As-doped 3C-SiC (F-43m, 4.5×10²⁰ cm⁻³, 0.926% of Si sites substituted), neutral dopants arranged periodically, fixed undoped r2SCAN cell, without spin-orbit interaction
functional: TASK on r2SCAN geometries
remark: not checked against measurements
band velocity relative to the undoped band's (corrected for the array's band folding, at the Fermi surface): 1
spectral weight kept by the unfolded band (at the Fermi surface): 99 %
share of the band on As (at the Fermi surface): 1.6 %
share of the band on the replaced atom before doping (at the Fermi surface): 0.6 %

the aqueous cleavage of the Si-Si bond of SiF2-Si on an edge of a ten-atom cage cut from silicon and capped with H, as on a (100) face (a cluster model of silicon) by OH⁻, 3 further explicit waters, etchant at 1 mol/L, associative path
functional: PBE0-D3(BJ)/SMD//B3LYP-D4
remark: this method missed its lab check
Gibbs energy of the reactant complex relative to the separated reactants (25 °C): 35.2 kJ/mol
Gibbs energy of the first intermediate relative to the separated reactants (adduct, 25 °C): -41.0 kJ/mol
Gibbs energy of the second intermediate relative to the separated reactants (with the bond broken and a new group on the center, 25 °C): -32.2 kJ/mol
Gibbs energy of the third transition state relative to the separated reactants (H transfer, 25 °C): -27.8 kJ/mol
Gibbs energy of the product complex relative to the separated reactants (25 °C): -117.8 kJ/mol

the gas-phase reaction [B(CF3)3]2 → 2 B(CF3)3
functional: ωB97M(2)//PBE0-D3(BJ)
remark: not checked against measurements; a species has a lower, rearranged form; the dimer is a loose pair
dissociation enthalpy at 298 K: 26.5 kJ/mol

bond cleavage in Mo(NH)F2* yielding MoNF2* and H* on the Mo/N-terminated (001) facet of β-phase Mo2N
functional: rev-vdW-DF2
remark: this method puts whole depositions too far uphill
reaction energy (each species adsorbed separately): 0.07 eV

terbium-doped ZrO2, monoclinic P21/c polymorph, 6.25% cation-site substitution, 1.56% of O sites vacant as compensation, 0 GPa, Zr30Tb2O63 quasirandom supercell, single configuration
functional: r2SCAN+rVV10
effective coordination number of Tb: 6.8
mean bond length of Tb: 2.289 Å
effective coordination number of Zr: 6.6
mean bond length of Zr: 2.139 Å
effective coordination number of O: 3.4
mean bond length of O: 2.146 Å

TiBr4 on an otherwise clean W(110) surface, coverage 0.88 per nm², reacted: split into TiBr2 (on W) and 2 × Br (on W), 2 Br-Ti bonds opened
functional: rev-vdW-DF2
remark: the same calculation in r2SCAN+rVV10 missed its lab check; other products may be lower
reactive adsorption energy from the gas (negative if exothermic): -4.25 eV

w-GaN:Sc with Sc at 8.33% of cation sites, (0001) thin film under +2% biaxial strain, one quasirandom Ga44Sc4N48 supercell
functional: r2SCAN+rVV10
volume per cation site: 23.72 Å³
c/a ratio: 1.567
mean internal parameter u: 0.3841
mean in-plane stress (positive if tensile): 7.6 GPa

CH-covered Ni/Si-terminated NiSi(010) (b < a < c setting), A = 1.16 nm²
functional: optB88-vdW//rev-vdW-DF2
remark: not checked against measurements; the surface itself rearranges
mean formation energy per adsorbate (8.7 per nm², against CH4(g) and H2(g)): 1.39 eV
mean formation energy per adsorbate (10.4 per nm², against CH4(g) and H2(g)): 1.53 eV
mean formation energy per adsorbate (13.9 per nm², against CH4(g) and H2(g)): 1.72 eV

elementary step cyclo[C(CH2CH3)CHCH(O)CHCH]* → cyclo[C(CHCH3)CHCH(O)CHCH]* + H* on the Ru(10-11) surface
functional: RPBE//rev-vdW-DF2
remark: not checked against measurements
reaction energy (each species adsorbed separately): -0.37 eV

low-density non-crystalline InGaZnO4 (mass density 4.75 g/cm³), H atom (neighbours Ga at 1.62 Å (which has 3 O), In at 2.13 Å (4 O); nearest O at 2.80 and 2.80 Å) at an O vacancy holding two H (charge +2; as one H on metal and a hydroxyl; the missing O was bonded to 2 In and 1 Ga; nearest metals Ga at 1.7 Å, In at 2.0 Å, In at 2.3 Å, In at 3.6 Å and Zn at 4.6 Å)
functional: LAK on r2SCAN geometries
remark: such values missed their lab check, which had only other elements; a learned potential made the glass
quadrupole coupling C_Q of ²H: 0.082 MHz
field-gradient asymmetry η: 0.10

monoclinic ZrO2 (P21/c), As on O's site, charge +2, spin 1/2, on the O site with 3 Zr at a mean 2.09 Å, about C1 symmetry, nucleus: O with 1 As at 1.90 Å and 3 Zr at 2.21 to 2.24 Å, 1.9 Å from the atom with the most spin
functional: DD-PBE0 on HSE06 geometries
remark: this charge is never the stable one
isotropic ¹⁷O hyperfine coupling a: -18.2 MHz
axial ¹⁷O hyperfine coupling b (A∥ = a + 2b): -10.0 MHz
quadrupole coupling eQVzz/h of ¹⁷O: -4.60 MHz
net spin on the atom (in its Voronoi cell): 0.059 electrons

ZrCl4 on an a-HfO2 surface with an OH density of 6.7 nm⁻², intact molecule, surface coverage 0.84 nm^-2
functional: RPA@PBEsol//r2SCAN+rVV10
remark: not checked against measurements; one small patch, and a learned potential made the glass; a bond of the surface opens
adsorption energy (negative if bound): -2.55 eV

PO(a) → O(a) + P(a) dissociation step on the Si-terminated NiSi2(111) facet
functional: rev-vdW-DF2
remark: not checked against measurements
reaction energy (each species adsorbed separately): 0.17 eV

sapphire (Al2O3), Si_{Al}-V_{Al} complex, charge +1, spin 3/2, about C3 symmetry, nucleus: Al with 6 O at 1.84 to 1.99 Å, 1.87 Å from the atom with the most spin, mean of 3 alike
functional: hybrid DFT (HSE06)
remark: the ground state is unsure; the isotropic part lacks core polarization
principal ²⁷Al hyperfine value (smallest in size): -5.68 MHz
principal ²⁷Al hyperfine value (middle in size): -6.73 MHz
principal ²⁷Al hyperfine value (largest in size): -7.15 MHz

bare β-Ga2O3(010), top Ga atom (originally bonded to 3 O) carrying 3 hfac (the surface has 3 H on its O atoms), 1.37 nm² cell
functional: r2SCAN+rVV10
remark: crowded by its periodic images; the surface is metastable, as it has a lower form
Bader charge of the Ga atom: 2.08 e
total Bader charge of the ligands: -2.21 e
outward displacement of the Ga atom: 1.82 Å
length of the Ga atom's shortest bond to the surface: 1.87 Å
number of the Ga atom's remaining bonds to the surface: 2

amorphous In-Ga oxide (In:Ga = 1:2), O atom (bonded to 1 In and 2 Ga; 3.46 Å from the defect) at interstitial H (charge +1; as a hydroxyl; nearest metals Ga at 2.4 Å, In at 2.5 Å, Ga at 2.6 Å, In at 2.7 Å and Ga at 2.8 Å)
functional: HSE06 on r2SCAN geometries
remark: such values missed their lab check; a learned potential made the glass
quadrupole coupling C_Q of ¹⁷O: 3.28 MHz